Simulation summary

RuY6I10 (space group P-1), neutral Ru-on-I antisite defect (site 2 of 5), 34-atom cell, from the pure elements
functional: rMS-RPBEl
remark: doubtful: it includes the strain energy of another functional's geometry
formation energy: 4.30 eV

In4RhIr3 (space group I4/mmm), neutral In-on-Ir antisite defect (14-fold site), 32-atom cell
functional: GGA-PBEsol
density of states within about 0.4 eV of the Fermi level: 0.526 states/eV per atom

ZnRh2Ir (space group I-4m2), neutral Ir-on-Rh antisite defect (site 1 of 2), 32-atom cell
functional: GGA-PBEsol
density of states within about 0.4 eV of the Fermi level: 0.780 states/eV per atom

SnSSe, Sb incorporated on the S sublattice in a sheet, 1 in 12
functional: HSE12
remark: doubtful
ionization potential: 6.53 eV

TiNb3C2Ge2 (space group P3m1), (11-20) face, 7.9 Å film
functional: r²SCAN+SOC
density of states within about 0.2 eV of the Fermi level: 0.489 states/eV per atom

Bi2SrBaLi2 (space group P-3m1), (11-20) face, 4.9 Å film
functional: GGA-PBEsol
ionization potential: 3.15 eV

Sr4ZnIn (space group P4/mmm)
functional: HSE
density of states within about 0.2 eV of the Fermi level: 0.715 states/eV per atom

Ba6Sn3AlIn2 (space group Cm)
functional: GGA-PBEsol
formation energy: -0.44 eV per atom

Ir2Ba4O9 (space group P-3m1), Cl incorporated on the O sublattice (5-fold site), 1 in 18
functional: HSE
remark: doubtful: it includes the strain energy of another functional's geometry
substitution energy: -0.24 eV

Cu2HgSnSe3S (space group Cm)
functional: r²SCAN
formation energy: -0.35 eV per atom

U3O8 (uranium(V,VI) oxide) (space group P-31m)
functional: HSE
remark: doubtful: it includes the strain energy of another functional's geometry
formation energy: -3.11 eV per atom
observed: U3O8 (orthorhombic, Amm2): formation enthalpy -3574.8 kJ/mol, or -3.3682 eV/atom (298 K)

Fe4CaSr3O12 (space group Amm2)
functional: PBEsol+DMFT
largest lasting moment of a d shell in the paramagnet: 3.630 μB
largest instantaneous moment of a d shell: 3.806 μB

Ag7Pt3, slab model of the (110) surface, about 9 Å thick ({111} on the underlying cubic axes), with Hg for the outermost Ag
functional: GGA-PBEsol
work function: 4.72 eV

tetragonal strontium titanium oxide (space group I4/mcm), Mo incorporated on the Sr sublattice, 1 in 8
functional: r²SCAN
substitution energy: 7.87 eV

MgTaPt2, (110) film, about 12 Å thick
functional: r²SCAN
work function: 4.49 eV

Cd3Zn5Se8 (space group Pmm2), neutral Zn-on-Cd antisite (site 2 of 3), 32-atom cell, from the pure elements
functional: SG4
remark: doubtful: it includes the strain energy of another functional's geometry
formation energy: -0.14 eV

MoNi2Cu (space group P4/mmm), Zn substituting for Ni, 1 in 16
functional: LDA
density of states within about 0.4 eV of the Fermi level: 0.756 states/eV per atom

NaLiTe (space group Pnma), Br substituting for Te, 1 in 8
functional: GGA-PBEsol
remark: doubtful
net spin moment of the cell: 0.152 μB
largest spin moment on one atom: 0.004 μB

GaMg6O8 (space group Fm-3m)
functional: r²SCAN-L
density of states within about 0.4 eV of the Fermi level: 0.554 states/eV per atom

KAs2 (space group C2/m)
functional: TM
remark: doubtful: it includes the strain energy of another functional's geometry
formation energy: -0.38 eV per atom
observed: KAs2 (phase not stated): formation enthalpy -127.2 kJ/mol, or -0.4394 eV/atom (298 K)

Pd7Ni5, (100) film, about 11 Å thick
functional: LDA
work function: 5.19 eV

NbTi4N4 (space group I4/m), neutral Nb-site vacancy, 36-atom cell, from the pure elements
functional: PET-OMat-S (machine-learned potential)
formation energy: 1.56 eV

Al2NiTa (space group P4/mmm)
functional: SevenNet-l3i5 (machine-learned potential)
formation energy: -0.45 eV per atom

PtTi3Se6 (space group R-3)
functional: r²SCAN
lattice constant a: 6.206 Å
lattice constant c: 18.34 Å